1. RhPt intermetallic in I41/amd: r²SCAN interband contribution to ε2 at 0.5 eV 166, interband contribution to ε2 at 0.75 eV 83, interband contribution to ε2 at 1 eV 58, interband contribution to ε2 at 1.25 eV 46, interband contribution to ε2 at 1.5 eV 38, interband contribution to ε2 at 2 eV 25
2. SrCa3Zn4 in P4/mmm: r²SCAN Fermi-level DOS projected onto Sr 4d orbitals (per eV per Sr atom) 0.84, Fermi-level DOS projected onto Ca 3d orbitals (per eV per Ca atom) 0.61, Fermi-level DOS projected onto Zn 3d orbitals (per eV per Zn atom) 0.005
3. FrAmTe2 in R-3m: r2SCAN+rVV10 ΔEf -1.40 eV per atom
4. CsBiSiS4 in P21/c: r2SCAN+rVV10 electron effective mass along the b axis 0.60 m₀, me* along c 1.0 m₀, electron effective mass m* parallel to the reciprocal axis a* 5.7 m₀
5. BaNiAl9 intermetallic in P63/mmc: r²SCAN Ba 5p PDOS per atom integrated over occupied states 5.9, centre of gravity of the occupied Ba 5p states with respect to the Fermi energy -13.78 eV, Ni 3d PDOS per atom integrated over occupied states 8.9, centre of gravity of the occupied Ni 3d states with respect to the Fermi energy -3.04 eV, Al 3p PDOS per atom integrated over occupied states 2.2, centre of gravity of the occupied Al 3p states with respect to the Fermi energy -3.81 eV
6. Mg2Ag5Au5 intermetallic in C2/m: r²SCAN density of states at the Fermi energy including spin-orbit interaction 0.26 per eV per atom
7. hafnium niobium silicide (HfNbSi) in I4/mmm: r²SCAN L* 79, a* value -2, b* value 4, colour coordinate C* (CIELAB) 4
8. Ti2TaAl intermetallic in Cmcm: r²SCAN (remark: metallic, and in good metals electrons carry most of the heat) K/G 2.09, longitudinal acoustic velocity 5.55 km/s, shear-wave speed cs 3.00 km/s, mean sound velocity vm 3.35 km/s, Debye temperature 390 K, amorphous limit of the lattice thermal conductivity 0.98 W/m-K
9. Rh5Ir7 intermetallic in C2/m: r²SCAN closest Rh–Ir contact distance 2.68 Å, minimum Ir–Ir interatomic distance 2.69 Å
10. platinum gold boride (Pt2AuB2) in I4/mmm: r²SCAN reflectance at a wavelength of 450 nm 51 %, reflectance at a wavelength of 550 nm 44 %, reflectance at a wavelength of 633 nm 41 %, reflectance at a wavelength of 650 nm 41 %
11. V2Ni3Ir4 in C2/m: r²SCAN μ_0M_s 0.14 T, spin polarization at the Fermi level -19 %
12. Lu2Co(SO4)2(TeO3)2 in P-1: r2SCAN+U Lu 5d PDOS per atom integrated over occupied states 1.1, occupied Lu 5d band center relative to the valence band maximum -4.29 eV, Lu 4f PDOS per atom integrated over occupied states 14, occupied Lu 4f band center relative to the valence band maximum -2.60 eV, Co 3d PDOS per atom integrated over occupied states 7.2, occupied Co 3d band center relative to the valence band maximum -2.29 eV
13. Nb2FePd intermetallic in P4/mmm: r²SCAN (ρλ)_max (worst transport axis) 13.8 ×10⁻¹⁶ Ω m², transport spin polarization 17 %
14. C6H8CdI2N4 in C2/c: r2SCAN+rVV10 C11 27.2 GPa, C12 5.4 GPa, C13 11.6 GPa, C22 22.2 GPa, C23 11.0 GPa, C33 17.0 GPa
15. ScTi3 intermetallic in Pmmn: r²SCAN hyperbolic spectral bandwidth Δ(ħω) 0.00 eV, interband ε2 averaged over 800–2500 nm 37
16. Sc2ZrGa in P4/mmm: r²SCAN minimum Sc–Sc interatomic distance 3.08 Å, closest Zr–Ga contact distance 3.08 Å